{"compound": "gas-phase reaction MnF3 → MnF2 + F", "method": "PBE0-D3(BJ)", "length of the Mn-F bond to the dissociating ligand before dissociation [Å]": 1.742, "Wiberg-Mayer bond order to the leaving group (total)": 0.63, "relaxed stretching force constant of the bond being broken [N/m]": 425, "total Bader charge of the departing ligand in the reactant complex [e]": -0.66, "electronic dissociation energy with fragments kept at their geometries in the reactant [kJ/mol]": 412}